First-principles data

We ran DFT (r2SCAN) on hexagonal ordered Hf0.5Zr0.5Pt3 (space group P63/mmc, #194) and found that its root mean square Fermi velocity is 5.54 10⁵ m/s, its plasma frequency along the a axis is 1.83 eV, its ωp,b is 1.83 eV and its plasma frequency ωp along c is 2.61 eV.
We ran DFT (r2SCAN) on monoclinic niobium ditelluride and found that its root mean square Fermi velocity is 3.63 10⁵ m/s, its plasma frequency along the a axis is 1.22 eV, its ωp,b is 3.14 eV, its plasma frequency ωp along c is 1.60 eV and its mean in-plane plasma energy ħω_p from r²SCAN is 2.47 eV.
We ran DFT (r2SCAN) on tetragonal TiAg3 intermetallic (space group P4/nmm, #129) and found that its root mean square Fermi velocity is 7.59 10⁵ m/s, its plasma frequency along the a axis is 5.55 eV, its ωp,b is 5.55 eV and its plasma frequency ωp along c is 4.59 eV.
We ran DFT (r2SCAN) on tetragonal SrLaPb6 intermetallic (space group P4/mmm, #123) and found that its root mean square Fermi velocity is 8.00 10⁵ m/s, its plasma frequency along the a axis is 5.49 eV, its ωp,b is 5.49 eV and its plasma frequency ωp along c is 6.27 eV.
We ran DFT (r2SCAN) on Pt2Si (space group I4/mmm) and found that its root mean square Fermi velocity is 11.64 10⁵ m/s, its plasma frequency along the a axis is 6.21 eV, its ωp,b is 6.21 eV and its plasma frequency ωp along c is 9.22 eV.
When tetragonal sodium barium niobium oxide NaBaNb2O6 (space group P4/mmm, #123) is calculated with DFT (r2SCAN), the root mean square Fermi velocity is 6.10 10⁵ m/s, the plasma frequency along the a axis is 3.69 eV, the ωp,b is 3.69 eV and the plasma frequency ωp along c is 3.80 eV.
When Ti2CoAl8 (space group P4/mmm) is calculated with DFT (r2SCAN), the root mean square Fermi velocity is 5.06 10⁵ m/s, the plasma frequency along the a axis is 4.69 eV, the ωp,b is 4.69 eV and the plasma frequency ωp along c is 2.54 eV.
We ran DFT (r2SCAN) on cubic V2MoRu intermetallic (space group Fm-3m, #225) and found that its root mean square Fermi velocity is 4.64 10⁵ m/s, its plasma frequency along the a axis is 3.91 eV, its ωp,b is 3.91 eV and its plasma frequency ωp along c is 3.91 eV.
When Sr2AuN (space group Cmcm) is calculated with DFT (r2SCAN), the root mean square Fermi velocity is 3.07 10⁵ m/s, the plasma frequency along the a axis is 1.08 eV, the ωp,b is 0.40 eV and the plasma frequency ωp along c is 0.88 eV.
When BaHg2Bi (space group Fm-3m) is calculated with DFT (r2SCAN), the root mean square Fermi velocity is 6.30 10⁵ m/s.
We ran DFT (r2SCAN) on CaOs2Al10 (space group Cmcm) and found that its root mean square Fermi velocity is 3.06 10⁵ m/s, its plasma frequency along the a axis is 1.97 eV, its ωp,b is 2.20 eV and its plasma frequency ωp along c is 2.31 eV.
We ran DFT (r2SCAN) on trigonal palladium gold telluride PdAuTe4 (space group P-3m1, #164) and found that its root mean square Fermi velocity is 8.18 10⁵ m/s, its plasma frequency along the a axis is 6.56 eV, its ωp,b is 6.56 eV and its plasma frequency ωp along c is 6.92 eV.